DFT results

monoclinic La-Y-Bi compound LaY5Bi6 (C2/m, no. 12), [100] axis strained by -2.4%, remaining dimensions unchanged | PBEsol | density of states within about 0.4 eV of the Fermi level: 0.181 states/eV per atom | energy relative to the unstrained cell: 5.822 meV/atom | uniaxial stress, positive in tension: -2.517 GPa
monoclinic Ta-Nb-Ni-Al compound TaNb2Ni2Al7 (Cm, no. 8), P = 4 GPa | SCAN | density of states within about 0.4 eV of the Fermi level: 0.562 states/eV per atom